{"compound": "pristine (-111) facet of m-HfO2", "system": "surface Hf atom (bonded to 6 O, and to C of the adsorbate; 0.8 Å below the adsorbate-free surface's top heavy atom) beside intact adsorbed InMe3, surface coverage 0.76 nm⁻²", "method": "r²SCAN on r²SCAN+rVV10 geometries", "ground-state partial charge on Hf from Bader analysis [e]": 2.64, "q_Bader(Hf) with the core hole (hole charge included) [e]": 2.73}